amorphous In-Ga-Zn oxide (In:Ga:Zn = 1:3:2), 36 Ga atoms, defect-free, quenched sample 4 by HSE06 on r2SCAN geometries (remark: such values missed their lab check; a learned potential made the glass) => average magnitude of the ⁷¹Ga quadrupole coupling constant C_Q over all Ga atoms 16.8 MHz, ⁷¹Ga QCC C_Q (mean magnitude over the 30 atoms with oxygen coordination number 4) 16.2 MHz, ⁷¹Ga QCC C_Q (mean magnitude over the 6 atoms with oxygen coordination number 5) 20.0 MHz
atomic Cl adsorbed on Mo(110), with half a layer of O in threefold hollows (2×1), surface concentration 0.89E14 cm-2 by vdW-DF2 => shortest Cl_ads–Mo_surf bond distance 2.55 angstrom
gas-phase reaction Zn(NMe2)(OiPr) → Zn(OiPr) + NMe2 by a collision-limit estimate on PBE0-D3(BJ) (remark: not checked against measurements) => upper-bound log10 k(p→∞) at 200 °C, with k in s⁻¹ -10.3, upper-bound log10 k(p→∞) at 300 °C, with k in s⁻¹ -5.2, upper-bound log10 k(p→∞) at 400 °C, with k in s⁻¹ -1.6
bare wurtzite ZnO(101̄0) surface, surface Zn atom (bonded to 3 O, and to N of the adsorbate; 0.1 Å above the adsorbate-free surface's top heavy atom; one of 3 alike) beside the adsorbed product of the step Hf(NMe2)3* → Hf(NMe2)2* + NMe2* (earlier: Hf(NMe2)4 dissociates at its bond to NMe2), areal coverage of 0.75 per square nanometer by r2SCAN+rVV10 (remark: the product may have lower forms) => d_min(Zn–O) 1.95 angstrom, longest Zn–O bond length 2.02 angstrom, zinc–nitrogen bond distance to the adsorbate 2.05 angstrom
amorphous multicomponent oxide with In, Ga and Zn cations in a mole ratio of 1:1:2, O atom (bonded to 2 In and 1 Ga at 1.89 to 2.11 Å), pristine structure from quench run 3 by HSE06 on r2SCAN geometries (remark: such values missed their lab check; a learned potential made the glass) => nuclear quadrupole coupling constant C_Q of ¹⁷O 5.73 MHz
Be/Ge co-substituted wurtzite AlN with cation-site fractions of 12.5% Be and 12.5% Ge, 0 GPa, Al₃₆Be₆Ge₆N₄₈ quasirandom supercell, single configuration, one polar domain by r²SCAN (remark: not checked against measurements) => elastic constant C11 397 GPa, elastic constant C12 130 GPa, elastic constant C13 100 GPa, elastic constant C33 377 GPa, elastic constant C44 119 GPa
gaseous GeH3Cl⁻, doublet, anion of: chlorogermane by ωB97X-D3(BJ) => Ge Hirshfeld charge -0.05 e, minimum Hirshfeld charge on a single H atom -0.15 e, max. Hirshfeld charge on one H atom -0.12 e, Cl Hirshfeld charge -0.56 e, Hirshfeld spin density on Ge 0.61, lowest Hirshfeld spin population (Nα − Nβ) on one H atom 0.03
orthorhombic Al3 Pt5 [Pbam], r²SCAN meta-GGA geometry, axes labelled b, a, c from longest to shortest by PBEsol + Boltzmann transport with a constant mean free path (remark: not checked against measurements) => orbital magnetoresistance with the field perpendicular to the current (three-axis average, field × mean free path = 100 T nm) 1.4 %, orbital magnetoresistance with the field perpendicular to the current (three-axis average, field × mean free path = 1000 T nm) 39 %, relative resistivity change from orbital motion in a longitudinal magnetic field, averaged over three axes at Bℓ = 100 T nm 0.49 %, relative resistivity change from orbital motion in a longitudinal magnetic field, averaged over three axes at Bℓ = 1000 T nm 9.8 %
wurtzite AlN with Hf on 18.8% of the cation sites and compensating vacancies on 6.25% of the cation sites, stress-free, one quasi-random Al36Hf9N48 cell by HSE06 => clamped static relative permittivity perpendicular to the c axis 8.86, low-frequency dielectric constant for E ∥ c, clamped cell 15.37
4H-silicon carbide, carbon-site vacancy adjacent to a chlorine substitutional on carbon, hh configuration (hexagonal C site + hexagonal C site), total magnetic moment 1 μB for q = 0 and 0 μB for q = -1 by r²SCAN => ΔQ in the one-dimensional configuration coordinate diagram (0/-1) 1.01 amu^½ Å, maximum ionic displacement between the 0 and -1 charge states 0.14 angstrom
gaseous SiCl2, name: silicon dichloride by binary-encounter-Bethe (BEB) theory on Hartree-Fock orbitals with an ωB97M-V threshold (remark: not checked against measurements) => total EI cross section (12 eV) 0.354 Å², total EI cross section (15 eV) 1.41 Å², total EI cross section (20 eV) 3.81 Å², total EI cross section (30 eV) 6.85 Å², total EI cross section (50 eV) 9.06 Å², total EI cross section (70 eV) 9.32 Å²
AlSb [F-43m], Zn on Al's site at the intrinsic stacking fault on (111), charge -1, relative to its site in the bulk on the polar fault's lower-energy side by PBEsol on rescaled r2SCAN geometries (VASP) (remark: not checked against measurements; uncertain by about 0.005 eV from the potential step across the fault) => site energy at 0.5 Å from the fault center toward the cation face (hexagonal stacking) 0.020 eV, relative energy of the site in a hexagonally stacked layer 3.1 Å from the fault centre towards the anion-terminated face 0.006 eV
gaseous Mo(O)H, name: hydridooxomolybdenum by binary-encounter-Bethe (BEB) theory on Hartree-Fock orbitals with an ωB97M-V threshold (remark: not checked against measurements; Hartree-Fock's electronic state may differ from DFT's) => total EI cross section (10 eV) 0.216 Å², total EI cross section (12 eV) 0.515 Å², total EI cross section (15 eV) 1.35 Å², total EI cross section (20 eV) 2.86 Å², total EI cross section (30 eV) 4.77 Å², total EI cross section (50 eV) 6.19 Å²
gas-phase dissociative ionization e⁻ + AsH2(iPr) → AsH2 + iPr⁺ + 2 e⁻ by PBE0-D3(BJ)//ωB97X-D3(BJ) (remark: not checked against measurements) => 0 K thermochemical limit for the reaction 9.74 eV
gas-phase dissociative ionization e⁻ + Ru(allyl)I(CO)2 → RuI(CO)2 + allyl⁺ + 2 e⁻ by ωB97M-V//ωB97X-D3(BJ) (remark: not checked against measurements) => 0 K thermochemical limit for the reaction 10.47 eV
the reaction C2H4* → CH2CH* + H* on N/Ti-terminated TiN(100) by RPBE//rev-vdW-DF2 (remark: the reactant is unbound in this method, so this means little) => forward activation barrier from the adsorbed reactant 1.39 eV
bare amorphous InGaZnO₄ substrate, surface Zn atom (bonded to 4 O; 1.8 Å below the adsorbate-free surface's top heavy atom) beside intact adsorbed RuCp2, areal coverage of 0.86 per square nanometer by r2SCAN+rVV10 (remark: one small patch, and a learned potential made the glass; a bond of the surface opens) => d_min(Zn–O) 1.88 angstrom, longest Zn–O bond length 2.23 angstrom
amorphous multicomponent oxide with In, Ga and Zn cations in a mole ratio of 2:1:2, Zn atom (neighbours O at 1.93, 1.99 and 2.17 Å; H at 1.60 Å; nearest metal Ga at 2.82 Å; 1.6 Å from the defect) at an O vacancy holding one H (charge -1; as H on metal; the missing O was bonded to 2 In, 1 Ga and 1 Zn; nearest metals Zn at 1.9 Å, In at 2.0 Å, In at 2.5 Å, Ga at 2.6 Å and Zn at 3.2 Å) by r2SCAN ΔSCF (remark: not checked against measurements; a learned potential made the glass; metals trap two of the electrons, and in HSE06 such forms are almost never as stable as charge +1; without the cell's charged background, about 0.2 eV higher per unit of positive charge) => zinc 2p core-level binding energy minus its mean value in the film without defects 0.56 eV
single Mo adatom on 1.5% biaxially tensile-strained Cu(110) by RPBE (remark: the same calculation in r2SCAN+rVV10 missed its lab check on metal adatoms; the adatom is metastable, as it's lower once it enters or rearranges the surface) => adatom adsorption energy E_ads (gas-phase atom as zero, negative if bound) -2.604 eV
clean W(100), one impact of a neutral 25 eV He atom, incident along the normal, on a line that passes 1.46 Å from W at the top and 1.59 Å from W at the top, slab at 0 K, at the moment of the greatest force on the projectile by r²SCAN (remark: not checked against measurements; one trajectory, not a mean) => relative potential energy (reference: substrate at rest, projectile far from the surface) 21.21 eV
gaseous OsI, name: osmium monoiodide by ωB97M-V//ωB97X-D3(BJ) (remark: not checked against measurements; includes a large, rough spin-orbit shift; not a one-electron transition, so may not be a spectrum's first strong band; probably a little low, as the bonds to iodine come out too short) => vertical electron affinity 1.57 eV, E(neutral) − E(anion) at the anion's equilibrium geometry 1.89 eV
MeSO3H adsorbed on Si(100)-(2×1), with one Cl on each dimer atom, molecular adsorption, coverage 0.85 nm⁻² by HSE06-D3//r2SCAN+rVV10 (remark: not checked against measurements) => ΔE_ads (negative means binding) -0.32 eV
C at N's lattice site in an m-HfO₂(010) stack between TiN(001) electrodes, in the interfacial atomic layer of the electrode at interface 1, 5 Ti nearest neighbours, areal density 9.4×10¹³ cm⁻² by LAK (remark: one site in one model) => Q_Bader(C) -1.91 e
acetone adsorbed on hydroxylated monoclinic HfO2(-111), with 2.3 terminal OH and 2.3 bridging OH per nm², molecular adsorption, coverage 0.76 nm⁻² by ωB97M-V//r2SCAN+rVV10 (remark: not checked against measurements; a bond of the surface opens) => ΔE_ads (negative means binding) -1.36 eV
amorphous multicomponent oxide with In, Ga and Zn cations in a mole ratio of 5:1:6, nearest metal to an H on metal at interstitial H (charge -1) by r2SCAN ΔSCF (remark: not checked against measurements; a learned potential made the glass; without the cell's charged background, about 0.2 eV higher per unit of positive charge; some sites include a lasting rearrangement of the glass; most sites probably have a lower form) => In 3d BE shift vs. the defect-free film's In mean (average of 6 In sites) -0.11 eV, minimum In 3d core-level binding-energy shift over 6 In sites (relative to the In mean in the defect-free film) -0.53 eV, In 3d core-level binding energy shift relative to the In average in the defect-free film (maximum over 6 sites where the atom is In) 0.16 eV, Zn 2p BE shift vs. the defect-free film's Zn mean (average of 9 Zn sites) 0.08 eV, minimum Zn 2p core-level binding-energy shift over 9 Zn sites (relative to the Zn mean in the defect-free film) -0.16 eV, Zn 2p core-level binding energy shift relative to the Zn average in the defect-free film (maximum over 9 sites where the atom is Zn) 0.21 eV
an adlayer of CN on Al-terminated θ-CuAl2(001), 1.46 nm² cell by RPBE//rev-vdW-DF2 (remark: not checked against measurements; the surface itself rearranges; lies above a mixture of thinner and denser layers in rev-vdW-DF2) => ΔEf per adsorbate at θ = 5.5 nm⁻² (ref. CH₄(g), NH₃(g), H₂(g)) 2.76 eV, ΔEf per adsorbate at θ = 8.2 nm⁻² (ref. CH₄(g), NH₃(g), H₂(g)) 3.01 eV
clean Ru(0001), reaction Hf(OtBu)4 → Hf(OtBu)3* + OtBu* (Hf(OtBu)4 = tetrakis(tert-butoxo)hafnium) at a full inhibitor layer of pyridine (bound by pyridine → pyridine*; 2.5 per nm²), supercell area of 1.57 nm² by optB88-vdW//r2SCAN+rVV10 (remark: not checked against measurements; the inhibitors move aside, over an unknown barrier) => ETS − E(separated reactants) 0.98 eV, activation energy Ea referenced to the adsorbed state 2.38 eV, change in transition-state energy on inhibition, inhibited minus uninhibited, most favourable site on each surface 2.91 eV, reaction energy with the products still adsorbed, referenced to the separated reactants 0.22 eV
amorphous GaZnO_x (Ga/Zn = 5/1), Zn atom (neighbours O at 1.89, 1.91 and 1.93 Å; nearest metal Ga at 2.97 Å; 2.3 Å from the defect) at an O vacancy (charge +1; the missing O was bonded to 1 Ga and 2 Zn; nearest metals Ga at 1.9 Å, Zn at 2.3 Å, Zn at 2.5 Å, Ga at 3.3 Å and Ga at 3.5 Å) by LAK on r2SCAN geometries (remark: not checked against measurements; a learned potential made the glass; the isotropic part lacks core polarization; this form is never the stable one in HSE06) => a_iso(⁶⁷Zn) 19.4 MHz, ⁶⁷Zn hyperfine principal value (smallest in magnitude) 16.1 MHz, principal ⁶⁷Zn HFCC (middle in magnitude) 16.4 MHz, largest-magnitude principal component of the zinc-67 hyperfine interaction 25.6 MHz
4-cation-layer rutile (P42/mnm) TiO₂(110) slab in vacuum, (2×1) surface cell of 38 Å², 2 HCl adsorbed per side by one-shot HSE06 on r2SCAN+rVV10 orbitals and geometries (remark: not checked against measurements) => surface energy (mean of both faces, relative to the crystal and free HCl at 0 K) -0.1 J/m2, E_ads per HCl on the clean slab (negative if exothermic) -0.702 eV
amorphous InGaO_x (In/Ga = 3/1), Ga atom (neighbours O at 1.80, 1.83 and 1.85 Å; H at 1.69 Å; nearest metal Ga at 3.11 Å; 1.69 Å from the defect) at an O vacancy holding one H (charge +1; as H on metal; the missing O was bonded to 2 In and 2 Ga; nearest metals Ga at 2.0 Å, In at 2.1 Å, Ga at 2.3 Å, In at 2.7 Å and Ga at 3.3 Å) by r²SCAN (remark: not checked against measurements; a learned potential made the glass; without the cell's charged background, about 0.2 eV higher per unit of positive charge; with the core hole its sign may differ) => initial-state ΔBE(Ga 1s) vs. the Ga mean in the defect-free film 0.03 eV, Ga 1s binding energy shift without final-state effects, relative to the same atom in the absence of the defect 0.30 eV
(012) twin boundary of NiSi with the MnP structure by r2SCAN + Landauer transport (remark: this method missed its lab check on pure metals' clean boundaries) => specific resistance (resistance × area) 1.67 fΩ m², mean electron reflectivity 47.2 %, Landauer–Büttiker conductance per unit area 0.2823 ×10¹⁵ S/m²
tetragonal (P42/nmc) ZrO2, clamped to the polar phase's (001) plane at 0% biaxial strain, in its own lowest orientation by GGA-PBEsol (remark: not checked against measurements) => shortest axis of the pseudocubic unit cell 5.051 angstrom, second-longest pseudocubic lattice parameter 5.064 angstrom, longest edge of the pseudocubic cell 5.257 angstrom